First-principles data

Within r2SCAN meta-GGA, Zr2Fe3Co (space group R-3m) is found to have a magnetic moment of 1.2 μB per atom.